First-principles data

DFT-PBEsol run on cubic Y2O3 (Ia-3), B migration by the interstitial mechanism, path: the lowest for long-range travel, charge +3 (remark: not checked against measurements) finished: barrier height for migration = 2.02 eV
DFT-r2SCAN run on quartz (SiO2) (P3_221), Hf interstitial migration, path: the lowest for long-range travel along one line, charge +4 (remark: depends on the cell's size; not checked against measurements) finished: barrier height for migration = 1.07 eV